First-principles data

1. AlCo₅ (P6̄2m, No. 189), (0001) biaxial strain, ε = +1%: MS-PBEl density of states within about 0.2 eV of the Fermi level 0.796 states/eV per atom, spin polarisation near the Fermi level -56.24 %, largest spin moment on one atom 1.675 μB
2. MoV₃Nb₂ (R3̄m, No. 166): r2SCAN meta-GGA volume 15.6 Å³/atom
3. GaCu₂BSe₄ (Ama2, No. 40): r2SCAN meta-GGA density 5.596 g/cm³, mean distance to the nearest neighbour 2.196 Å, lattice constant a 7.683 Å, lattice constant b 7.704 Å, lattice constant c 10.50 Å, mean distance from the Ga site to its 4 nearest neighbours 2.444 Å
4. CoGaInScO₆ (R3, No. 146): DFT (PBEsol) (remark: doubtful) electron effective mass 2.45 m_e
5. TaFePb₂O₆ (Pmm2, No. 25), -1% [001] uniaxial strain: r2SCAN meta-GGA (remark: not the ground state) magnetic moment 0.50 μB/atom
6. Co₇Rh (P6̄m2, No. 187), (112̄0) biaxial strain, ε = -1.2%: r2SCAN meta-GGA volume 11.0 Å³/atom
7. ZnMgC (P4₂/mmc, No. 131): HSE06 hybrid DFT onset of strong absorption (10 per μm) 2.524 eV, reflectance at 589 nm 27.88 %, refractive index at 589 nm 3.218, extinction coefficient at 589 nm 0.238, refractive index at 193 nm 2.292, extinction coefficient at 193 nm 2.315
8. Mn4ZnGaC2 (P-6m2): r2SCAN meta-GGA volume 11.3 Å³/atom
9. Cu4LiAl (C2/m), -1% uniaxial strain along [001]: PET-OMat-S (machine-learned potential) volume 12.3 Å³/atom
10. Hf3Mo2Se9Te (P3m1): r²SCAN+rVV10 density 7.316 g/cm³, mean distance to the nearest neighbour 2.630 Å, lattice constant a 3.628 Å, lattice constant c 31.17 Å, mean distance from the Mo site to its 6 nearest neighbours 2.628 Å
11. Tl₃Na₂RbI₆ (C2/m, No. 12): vdW-DF-C09 electron effective mass 0.38 m_e
12. MnPtFe4 (Cmmm): PET-OMat-S (machine-learned potential) bulk modulus 141 GPa